First-principles data

Compound & Symmetry & System & Method & Remark & Result \\
\hline
Au2Zn2F7 & C2/m & - & DFT-PBEsol & doubtful: the average over energy may be far from the value at the Fermi level itself, and can even change the other way & density of states within about 0.4 eV of the Fermi level 0.260 states/eV per atom \\
ScTiCu2 & P4/mmm & - & DFT-r2SCAN & - & density of states within about 0.2 eV of the Fermi level 0.874 states/eV per atom; mean Fermi velocity 2.983 10⁵ m/s; spin polarisation near the Fermi level 25.70 %; largest spin moment on one atom 0.538 μB \\
AgCdGaTe3 & Cm & Cm order with 57% unlike pairs & PET-OMAD-S+D3(BJ) (machine-learned potential) & - & volume 30 Å³/atom \\
PtCoSn & C2/m & - & MACE-MPA-0 (machine-learned potential) & without LO-TO splitting & highest zone-center phonon 182 cm-1 \\
LiCdInSe3 & Cm & +3% biaxial strain in the (010) plane & TASK & - & electron effective mass 0.26 m_e \\
TiV2Co & Immm & - & DFT-HSE06 & - & lowest optical phonon at the zone centre (negative if imaginary) 189.2 cm⁻¹ \\
YTiTa2O8 & P2 & - & DFT-PBEsol & - & density of states within about 0.4 eV of the Fermi level 0.339 states/eV per atom; spin polarisation near the Fermi level 77.60 %; largest spin moment on one atom 0.728 μB \\
GaAlSe2 & P-6m2 & -3% biaxial strain in the (0001) plane & DFT (LDA) & - & hole mass (harmonic mean over directions) 0.429 m_e \\
Lu4CuIn3 & P4/mmm & +2.4% biaxial strain in the (001) plane & DFT-r2SCAN & - & lattice constant a 3.491 Å; lattice constant c 15.55 Å; density 9.709 g/cm³; mean distance to the nearest neighbour 3.112 Å; shortest distance from Cu to its first shell of neighbours 2.948 Å; longest distance from Cu to its first shell of neighbours 2.948 Å \\
Ba6MgPbO2 & Fm-3m & +2% biaxial strain in the (001) plane, other dimensions held & DFT-HSE06 & - & density of states within about 0.2 eV of the Fermi level 0.838 states/eV per atom; energy relative to the unstrained cell 5.573 meV/atom; mean in-plane stress, positive in tension 1.233 GPa \\
Ni3InSn2 & P6/mmm & - & MACE-MPA-0 (machine-learned potential) & - & lowest optical phonon at the zone centre (negative if imaginary) 68.21 cm⁻¹ \\
In4GaN5 & I4/m & - & GFN1-xTB (tight binding) & - & volume 14 Å³/atom \\